Calculated properties

GaAs, gallium-site platinum, charge -2, spin 1/2, about Cs symmetry, nucleus: As with 4 Ga at 2.45 to 2.47 Å, 6.1 Å from the atom with the most spin, mean of 2 alike
functional: HSE06
quadrupole coupling eQVzz/h of ⁷⁵As: -13.9 MHz
field-gradient asymmetry η: 0.48
net spin on the atom (in its Voronoi cell): 0.022 electrons
net s spin on the atom (in its PAW sphere): 0.002 electrons
net p spin on the atom (in its PAW sphere): 0.011 electrons